Computed values

Within r2SCAN+rVV10 on rescaled r2SCAN geometries, the V_Ta–He complex in tantalum(IV) carbide in Fm-3m, No. 225 (remark: not checked against measurements) is found to have a log₁₀ c_v for 50% He trapping at 100 °C (c_v in vacancies per host atom) of -68.3, a log₁₀ c_v for 50% He trapping at 400 °C (c_v in vacancies per host atom) of -38.0 and a log₁₀ c_v for 50% He trapping at 800 °C (c_v in vacancies per host atom) of -23.9.